Computed values

Within AM05, KNa2Cl3 (Immm) (+3% uniaxial strain along [100]) is found to have a strain energy E_s of 2.020 meV atom⁻¹ and a tension-positive uniaxial stress of 0.813 GPa.
InAl2N3 (Cmc21, No. 36) (ε_[001] = -0.75%, uniaxial) was studied in DFT (r2SCAN), where its strain energy E_s equals 0.532 meV atom⁻¹ and its tension-positive uniaxial stress equals -1.751 GPa.
Within MACE-MPA-0+D3(BJ) (machine-learned potential), wurtzite ZnTe ((0001)-plane biaxial strain: -0.5%) is found to have a strain energy E_s of 0.460 meV atom⁻¹ and a mean in-plane stress σ_∥ (positive = tensile) of -0.519 GPa.
Sn2SeTe (P4/mmm, No. 123) (+2.25% (100) biaxial strain, out-of-plane dimension fixed) was studied in DFT (PBEsol), where its strain energy E_s equals 10.36 meV atom⁻¹ and its mean in-plane stress σ_∥ (positive = tensile) equals 2.443 GPa.
AlBN2 (R3m) (+0.5% biaxial strain in the (0001) plane) was studied in DFT-LDA, where its strain energy E_s equals 0.713 meV atom⁻¹ and its mean in-plane stress σ_∥ (positive = tensile) equals 2.961 GPa.
Within PET-OMAD-S (machine-learned potential), a two-dimensional crystal of GeSnS2Se2 (uniaxially strained by +2.4% along a shortest lattice vector) is found to have a strain energy E_s of 3.812 meV atom⁻¹ and a σ_2D (uniaxial, tensile positive) of 1.322 N/m.
SnSi3Ge4 (Amm2, No. 38) (-3% (001) biaxial strain, out-of-plane dimension fixed) was studied in DFT (PBE) (remark: doubtful), where its strain energy E_s equals 21.93 meV atom⁻¹.
ScPb2TaO6 (Pmm2, No. 25) ((001)-plane biaxial strain: -1%) was studied in DFT (PBEsol), where its strain energy E_s equals 2.123 meV atom⁻¹ and its mean in-plane stress σ_∥ (positive = tensile) equals -2.317 GPa.
Within GFN1-xTB (tight binding), SnSi2Ge3 (P3m1, No. 156) (ε_[1-100] = -1%, uniaxial) is found to have a strain energy E_s of 0.641 meV atom⁻¹ and a tension-positive uniaxial stress of -0.721 GPa.
Ba2ZrSnO6 (P4/mmm, No. 123) (+3% (100) biaxial strain, out-of-plane dimension fixed) was studied in WC, where its strain energy E_s equals 29.08 meV atom⁻¹ and its mean in-plane stress σ_∥ (positive = tensile) equals 9.912 GPa.
Within DFT (PBE), CdSn3S4 (R-3m, No. 166) (ε_[0001] = +1.5%, uniaxial) is found to have a strain energy E_s of 0.904 meV atom⁻¹ and a tension-positive uniaxial stress of 0.853 GPa.
Within MACE-MPA-0 (machine-learned potential), CoFe3 (P4/mmm, No. 123) ((001)-plane biaxial strain: +1.5%) is found to have a strain energy E_s of 5.099 meV atom⁻¹ and a mean in-plane stress σ_∥ (positive = tensile) of 4.616 GPa.